Calculated properties

Crystal; Space group; Case; Functional; Result
Mn2RhB2; Cmmm; strained +1.5% in shear between [010] and [001]; r²SCAN; lowest optical phonon at the zone centre (negative if imaginary) 195.5 cm⁻¹
Sc2AlF9; P-3m1; -; r2SCAN+D3(BJ)-ATM; "lowest optical phonon at the zone centre (negative if imaginary) 59.50 cm⁻¹; mean electronic relative permittivity 2.046; long-wavelength refractive index (mean over directions) 1.431; birefringence (extraordinary less ordinary index) 0.001"
TaSi3Ge4; R3m; -; GGA-PBEsol; lowest optical phonon at the zone centre (negative if imaginary) -30.26 cm⁻¹
CaLaTeSe; R3m; -; GGA-PBEsol; "lowest optical phonon at the zone centre (negative if imaginary) 114.9 cm⁻¹; resistivity from phonons at 300 K (in the basal plane) 37.05 μΩ cm; resistivity from phonons at 300 K (along c) 44.69 μΩ cm; electron-phonon coupling constant λ 0.351; electrons' mean free path at 300 K 5.811 nm"
ordered CaAl0.5Ga0.5TaO5; C2; -; r²SCAN; "lowest optical phonon at the zone centre (negative if imaginary) 45.97 cm⁻¹; mean electronic relative permittivity 3.775; long-wavelength refractive index (mean over directions) 1.943"
Na2NiZnO4; P2/m; ε_[100] = +2.4%, uniaxial; r²SCAN; lowest optical phonon at the zone centre (negative if imaginary) 115.3 cm⁻¹
IrSF; P3m1; -; HSE06+D3; lowest optical phonon at the zone centre (negative if imaginary) 252.8 cm⁻¹
Mg2GeSe4; Fd-3m; external pressure of 1.5 GPa; r²SCAN; lowest optical phonon at the zone centre (negative if imaginary) 65.88 cm⁻¹
NbRh2Zn; I4/mmm; -; PET-OMat-S (machine-learned potential); lowest optical phonon at the zone centre (negative if imaginary) 141.7 cm⁻¹
Ge2Sb2Se5; R3m; -; r2SCAN+rVV10; lowest optical phonon at the zone centre (negative if imaginary) 28.28 cm⁻¹
ordered CdS0.2Se0.6Te0.2; R3m; external pressure of 8 GPa; Stillinger-Weber (force field); lowest optical phonon at the zone centre (negative if imaginary) 39.40 cm⁻¹
Cd2HgSeTe2; Cm; +1.12% shear strain between [001] and [010]; Stillinger-Weber (force field); lowest optical phonon at the zone centre (negative if imaginary) 55.96 cm⁻¹